Computed values

- the reaction cyclo[C(CH2CH3)(O)CCHCHCH]* + O* → cyclo[C(CH2CH3)(O)CCCHCH]* + OH* on Ru(10-15): rev-vdW-DF2 dTS(C-H), breaking bond 1.47 Å, H-O separation at the saddle point for the nascent bond 1.33 Å, imaginary frequency of the transition state (magnitude, rigid slab) 1667 1/cm, Bader charge on the adsorbate in the transition state (net) -1.82 e, ZPVE correction to the forward barrier height -0.16 eV